{"compound": "C₁₀H₈CoN₂S₂", "space_group": "#15", "system": "(001)-oriented surface, outermost layer H (out of CHS), subsurface H, C, CS (out of CHS) and C", "method": "r2SCAN+rVV10", "shift of the outer H atoms toward the vacuum, relative to the slab midplane [Å]": 0.08}
{"compound": "V₂MgAg₂BaO₈", "space_group": "#147", "system": "Ba_{Ag}, in equilibrium with the phases into which the crystal would decompose", "method": "r2SCAN with HSE06 band edges", "remark": "further charges may be stable", "ΔEf(q = +1) with the Fermi energy at the VBM [eV]": 0.21, "ΔEf(q = 0) with the Fermi energy at the VBM [eV]": 3.74}
{"compound": "zincblende MgSe", "space_group": "#216", "system": "Liᵢ", "method": "r2SCAN+rVV10 with HSE06 band edges", "charge-state transition level (+/0) referenced to the VBM [eV]": 3.60, "charge-state transition level (+/0) under the CBM [eV]": 0.07}
{"compound": "Co₂TeO₃F₂", "space_group": "#62", "system": "(001)-oriented surface, outermost layer Te, subsurface 2 O (out of O₂F₂), 2 F (out of O₂F₂), O and 2 Co, from the bulk band edges", "method": "r2SCAN+U", "electron affinity [eV]": 2.61}